Computed values

Compound & System & Theory & Result \\
\hline
entrance-channel complex of the gas-phase SiBr$_3$OH + H$_2$O → SiBr$_2$(OH)$_2$ + HBr protolysis & spin multiplicity 1 & ωB97X-D3(BJ) & r(Si–Br) of the scissile bond 2.20 Å; Mayer bond order of the Si–Br bond broken in the reaction 1.17; r(H–O) of the scissile bond 0.97 Å; Mayer bond order of the H–O bond broken in the reaction 0.98; distance between the Si and O atoms that become bonded in the reaction 3.39 Å; MBO of the Si–O bond that forms in the reaction 0.05 \\
first transition state in the aqueous cleavage of the Si-Br bond of Si(SiH3)3-Br (a cluster model of silicon after a halogen's etch) by HF2⁻ & 6 further explicit waters, etchant at 1 mol/L, associative path; at this point: Si-F forms & B3LYP-D4/C-PCM & r(Si–Br_leaving) 2.395 Å; unsigned wavenumber of the imaginary mode 65 cm⁻¹; Si-F distance (forming bond) 2.412 Å; bond angle between the attacking and departing groups 176 degrees \\